DFT-r2SCAN predicts that ThVO4Cl in C2/m has a mean atoms-in-molecules (AIM) basin volume for Th of 17.7 Å^3, a mean atoms-in-molecules (AIM) basin volume for V of 7.6 Å^3, a mean atoms-in-molecules (AIM) basin volume for O of 16.2 Å^3 and a mean atoms-in-molecules (AIM) basin volume for Cl of 30.3 Å^3. DFT-r2SCAN gives TlCrRuO6 in P312 a net magnetic moment μ of 0.00 μB per atom. r2SCAN+rVV10 predicts that GaScSr₂Te₅ in No. 36 has a Pugh's ductility index (B/G) of 1.82, a compressional wave velocity of 3.44 km/s, a transverse acoustic velocity of 1.94 km/s, an average elastic wave velocity vm of 2.16 km/s, a θD of 203 K and a minimum phonon thermal conductivity of 0.41 W m-1 K-1. r2SCAN+rVV10 predicts that Ir₂Te₂BrCl in No. 25 has a R at λ = 450 nm of 32 %, a R at λ = 550 nm of 38 %, a R at λ = 633 nm of 42 % and a R at λ = 650 nm of 43 %. DFT-HSE06 gives PuHBr₄ in No. 2 a calculated band gap of 3.01 eV. DFT-r2SCAN predicts that MgHf4Zr5 in P4/mmm has a calculated E_gap with SO coupling of 0.00 eV. DFT-r2SCAN gives Y₂S₃O₁₂ in No. 167 an Y 4d orbital occupancy per atom of 1.1, a VBM-referenced center of mass of the occupied Y 4d partial DOS of -4.02 eV, a S 3p orbital occupancy per atom of 1.2, a VBM-referenced center of mass of the occupied S 3p partial DOS of -6.07 eV, an O 2p orbital occupancy per atom of 4.9 and a VBM-referenced center of mass of the occupied O 2p partial DOS of -2.67 eV. DFT-r2SCAN gives AuAg₂ in No. 71 a real part ε1 of the complex permittivity for 633 nm light of -16 and an ε2 at 633 nm of 2.5. DFT-r2SCAN predicts that Lu5Tc2O12 in C2/m has a mean atoms-in-molecules (AIM) basin volume for Lu of 11.9 Å^3, a mean atoms-in-molecules (AIM) basin volume for Tc of 9.6 Å^3 and a mean atoms-in-molecules (AIM) basin volume for O of 13.1 Å^3. DFT-r2SCAN gives ZnPt₆V in No. 123 a mean atomic volume of 14.7 Å³/atom. r2SCAN+U predicts that PtFeNa₄O₆ in No. 5 has a principal EFG component Vzz at the Fe site of 2.15 ×10²¹ V/m² and an asymmetry parameter η of the Fe EFG tensor of 0.04. r2SCAN with spin–orbit coupling predicts that ZnSrP₁₄ in No. 62 has a valence-band spin-splitting energy of 0.00 meV, a valence-band spin-splitting strength αv of 0.00 eV Å, a CB spin splitting of 0.00 meV and a coefficient α of the linear-in-k spin splitting in the conduction band of 0.00 eV Å. DFT-r2SCAN predicts that AlRhY₂ in No. 11 has a principal EFG component Vzz at the Rh site of -11.7 ×10²¹ V/m², an asymmetry parameter η of the Rh EFG tensor of 0.44, a principal EFG component Vzz at the Al site of -1.07 ×10²¹ V/m², an asymmetry parameter η of the Al EFG tensor of 0.94, an Al NQCC (absolute value) of 3.78 MHz and a highest-frequency Al NQR line of 1.01 MHz. DFT-r2SCAN predicts that Ga₄Cu₅Ca₂ in No. 69 has a mean atoms-in-molecules (AIM) basin volume for Ca of 14.1 Å^3, a mean atoms-in-molecules (AIM) basin volume for Cu of 17.2 Å^3 and a mean atoms-in-molecules (AIM) basin volume for Ga of 18.3 Å^3. DFT-r2SCAN predicts that ordered Ba₀.₅Ca₀.₅F₂ in No. 123 has a distance to the convex hull of 63 meV per atom, an E_coh of 5.42 eV per atom and a crystallographic density Dx of 4.25 g cm⁻³. r2SCAN with spin–orbit coupling predicts that TiAg₂GeO₅ in No. 36 has a valence-band spin-splitting energy of 47 meV and a CB spin splitting of 0.00 meV. DFT-r2SCAN predicts that Sn₄Pd₃IrCa₂ in No. 115 has an Ir 5d orbital occupancy per atom of 8.2, an occupied Ir 5d band center relative to the Fermi level of -2.62 eV, a Pd 4d orbital occupancy per atom of 9.4, an occupied Pd 4d band center relative to the Fermi level of -3.49 eV, a Sn 5s orbital occupancy per atom of 1.5 and an occupied Sn 5s band center relative to the Fermi level of -7.80 eV. r2SCAN+rVV10 gives Pm₂LaRb₃Te₆ in No. 12 (remark: 4f levels left out) a distance to the convex hull of 1 meV per atom and a crystallographic density Dx of 5.14 g cm⁻³. DFT-r2SCAN gives GdBe13 in Fm-3c a G-modulus of 132 GPa, an elastic modulus of 284 GPa, a Poisson coefficient of 0.08, a crystallographic density Dx of 3.42 g cm⁻³, a modulus of hydrostatic compression of 112 GPa and a universal anisotropy index A^U of 0.02. As measured, it has a density of 3.363 g/cm³ (X-ray density). r2SCAN+rVV10 gives ScY₃Ba₃Se₈ in No. 166 a volume-normalized absorption cross section of a small nanosphere in water (400–700 nm) of 1.9 μm²/μm³ and a volume-normalized absorption cross section of a small nanosphere in water (700–1350 nm) of 19 μm²/μm³. DFT-r2SCAN gives HfTi3N2 in Amm2 an ε2^inter(3 eV) of 13 and an ε2^inter(5 eV) of 9.1. DFT-r2SCAN gives the 99Ru Mössbauer effect in PtRuU₄ in No. 1 a chemical isomer shift of Ru relative to ruthenium metal of 0.05 mm/s, a quadrupole coupling eQV_zz at the Ru site of 0.55 mm/s, a principal EFG component Vzz at the Ru site of 7.09 ×10²¹ V/m² and an asymmetry parameter η of the Ru EFG tensor of 0.80. DFT-r2SCAN gives Nb6MoCr in I4/mmm a principal EFG component Vzz at the Mo site of -3.21 ×10²¹ V/m², an asymmetry parameter η of the Mo EFG tensor of 0.00, a Mo NQCC (absolute value) of 1.71 MHz, a highest-frequency Mo NQR line of 0.513 MHz, a principal EFG component Vzz at the Cr site of 0.41 ×10²¹ V/m² and an asymmetry parameter η of the Cr EFG tensor of 0.00. r2SCAN+rVV10 predicts that CsGeSbTe₃ in No. 11 has an effective mass of holes in the b direction of 0.23 m_e, a hole effective mass along the c axis of 0.62 m_e and a hole effective mass perpendicular to the bc plane of 11 m_e. DFT-r2SCAN predicts that In₂SrGe₂ in No. 164 has an interband ε2 averaged over 800–2500 nm of 5.9. DFT-r2SCAN predicts that CuPd₈Si₂ in No. 12 has a C46 of -2.4 GPa. DFT-r2SCAN predicts that Hg2GeSiP4 in I-4 has an average partial charge on mercury by Bader partitioning of 0.24 e, an average partial charge on germanium by Bader partitioning of 0.79 e, an average partial charge on silicon by Bader partitioning of 2.10 e and an average partial charge on phosphorus by Bader partitioning of -0.84 e. DFT-r2SCAN gives ScNi2Sb in P63/mmc an interband ε2 averaged over 800–2500 nm of 30. r2SCAN+U+rVV10 gives VTl₃Na₃Cl₈ in No. 166 an avg. spin mag. moment per V (own + induced) of 3 μ_B. DFT-r2SCAN predicts that ZnPd₆Sb₂ in No. 189 has a mean atomic volume of 16.4 Å³/atom. r2SCAN+rVV10 predicts that C₂₀H₁₁ClN₂O₂ in No. 2 has a ΔHf of -0.06 eV per atom. DFT-r2SCAN predicts that Zn₂Ag₅Ca₂ in No. 123 has a volume-normalized absorption cross section of a small nanosphere in water (400–700 nm) of 26 μm²/μm³ and a volume-normalized absorption cross section of a small nanosphere in water (700–1350 nm) of 2.3 μm²/μm³.